When CaS (Fm-3m) is measured, the zone-centre LO phonon is 342 cm⁻¹. B1 CaS was studied in r2SCAN, where its highest Γ-point phonon frequency including LO-TO splitting equals 349 cm⁻¹ and its zone-center LO phonon frequency equals 349 cm⁻¹.
As measured, TlBr (Pm-3m) has a zone-centre LO phonon of 101 cm⁻¹ (infrared reflectivity oscillator fit). CsCl-type TlBr was studied in RPBE, where its highest Γ-point phonon frequency including LO-TO splitting equals 89.9 cm⁻¹ and its zone-center LO phonon frequency equals 89.9 cm⁻¹.
As measured, BAs (F-43m) has a zone-centre LO phonon of 714 cm⁻¹ (zinc blende, Raman scattering). c-BAs was studied in LDA, where its highest Γ-point phonon frequency including LO-TO splitting equals 705 cm⁻¹ and its zone-center LO phonon frequency equals 705 cm⁻¹.
Ag2WO4 (Pnn2) was studied in RPBE, where its highest Γ-point phonon frequency including LO-TO splitting equals 861 cm⁻¹.